Relaxed structures from a DFT study of the aqueous cleavage of the Si-O bond of SiF3-OSiH3 (a cluster model of SiO2) by water (helped by ethylenediamine); 3 further explicit waters

They can include metastable forms and fragments. Learned potentials proposed many of the starting structures.

An intermediate (2 C, 3 F, 19 H, 2 N, 5 O and 2 Si atoms, singlet), relaxed in B3LYP-D4 in a continuum of water:
33
pbc="F F F"
F 1.899 -0.379 -0.982
Si 1.536 1.28 -1.042
F 1.198 2.959 -1.015
F 3.19 1.633 -1.253
O -0.098 0.93 -0.514
Si -1.449 1.848 -0.479
O 1.94 1.388 0.826
N -0.199 -1.597 0.51
C -0.733 -1.648 1.893
C 0.224 -1.053 2.913
N 0.446 0.392 2.72
O -1.752 -2.431 -1.693
O 1.198 1.154 -2.744
O -0.82 -0.498 -3.386
H -2.587 0.942 -0.172
H -1.719 2.514 -1.779
H -1.398 2.89 0.581
H 1.025 2.015 -3.15
H 2.86 1.18 1.048
H -0.101 -0.612 0.158
H -0.831 -2.061 -0.181
H -1.694 -1.113 1.893
H -0.924 -2.7 2.146
H -0.194 -1.265 3.911
H 1.198 -1.565 2.851
H 1.311 0.922 1.538
H 0.971 0.755 3.52
H -1.422 -1.725 -2.307
H -2.699 -2.254 -1.593
H -0.45 0.888 2.735
H 0.723 -2.04 0.44
H -0.585 -0.851 -4.257
H -0.065 0.105 -3.135
